Calculated properties

Calculations on the vacancy-N pair (Va_O–N_O) in wurtzite ZnO (space group P63mc) (charge 0, spin 1/2, about Cs symmetry, nucleus: Zn with 3 O at 1.93 to 1.98 Å, 3.37 Å from the atom with the most spin) with PBEsol on HSE06 geometries (remark: this charge is never the stable one) yield a quadrupole coupling eQVzz/h of ⁶⁷Zn of 41.3 MHz and a net spin on the atom (in its Voronoi cell) of 0.104 electrons. With r2SCAN on HSE06 geometries, we obtain for a vacancy of Ga next to interstitial H in InGaZnO4 (space group P2/m) (Ga and Zn ordered in rows, charge -1, spin 1/2, about C1 symmetry, nucleus: Zn with 4 O at 1.96 to 2.00 Å, 2.0 Å from the atom with the most spin) (remark: this charge is never the stable one) a quadrupole coupling eQVzz/h of ⁶⁷Zn of 9.94 MHz and a net spin on the atom (in its Voronoi cell) of 0.012 electrons.